Computed values

Formula; Symmetry; Functional; Hydrogenic donor binding energy [meV]; Donor Bohr radius [Å]; Static relative permittivity εr screening a point charge
BaLa2ZnS5; I4/mcm, #140; r2SCAN+rVV10; 25.7; 14.1; 19.6
RbTlS4; P1, #1; r2SCAN+rVV10; 145.2; 5.4; 10.0
CaBi2Se4; R-3m, #166; r2SCAN+rVV10; 5.0; 49.9; 29.6
TlGaTe2; I4/mcm, #140; r2SCAN+rVV10; 2.8; 85.0; 30.1
La2Sn2O7; Fd-3m; r²SCAN; 23.1; 18.5; 16.7
Mg2ZnAs2; P3m1, #156; r2SCAN+rVV10; 5.8; 49.8; 24.7
Sr3Ga2As4; C2/c, #15; r²SCAN; 18.8; 21.8; 17.5
ZnBeGe2N4; I-4, #82; r²SCAN; 40.8; 18.0; 9.8
CsLuZnS3; Cmcm; r²SCAN; 153.3; 4.96; 10.1
SiSeS; P21/c; r2SCAN+rVV10; 269.3; 4.4; 6.1
Cd4Te3Se; Pmm2, #25; r2SCAN+rVV10; 11.4; 59.9; 10.5
RbYO2; R-3m; r²SCAN; 74.68; 7.1; 13.8
AgZn2AlSe4; I-42m; r2SCAN+rVV10; 24.8; 32.0; 9.0
LiPbI3; R-3; r2SCAN+rVV10; 55.2; 8.2; 16.3
ScAl3N4; Cm, #8; r²SCAN; 55.1; 13.5; 9.6
orthorhombic perovskite HoGaO3; -; r²SCAN; 23.6; 16.4; 18.3
MgZn2Te3; Cc, #9; r2SCAN+rVV10; 24.6; 31.7; 9.2
Al2S3; R-3c, #167; r²SCAN; 38.3; 13.2; 14.2
wurtzite ZnTe; P63mc, #186; r2SCAN+rVV10; 16.3; 43.8; 10.0
Mg3CdSe4; Pm-3m, #221; r2SCAN+rVV10; 5.7; 61.5; 20.7
PbMgGa2N4; I-42m; r²SCAN; 12.2; 48.0; 12.3
Zn2TeSe; P3m1; r2SCAN+rVV10; 19.8; 36.8; 9.8
Mg3ZnSe4; Pmn21, #31; r²SCAN; 56.7; 17.3; 7.3
layered perovskite Sr2Nb2O7; Cmc21, #36; r²SCAN; 18.4; 8.4; 46.5
LiAsN2; Pna21, #33; r²SCAN; 93.5; 8.8; 8.7
Mg3TeSe2; Cc; r2SCAN+rVV10; 64.3; 16.2; 6.9
Mg2CdSe3; Cc, #9; r2SCAN+rVV10; 51.7; 18.7; 7.5
RuTeSe; P213, #198; r2SCAN+rVV10; 9.1; 35.9; 21.9
Sr2ZnS3; Pnma, #62; r²SCAN; 66.1; 9.2; 11.9
MgHgZn2S4; I-42m, #121; r²SCAN; 32.9; 22.2; 9.9
HgZn2Te3; Cc, #9; r2SCAN+rVV10; 5.8; 93.1; 13.4
BaHgO2; R-3m, #166; r²SCAN; 212.2; 4.7; 7.9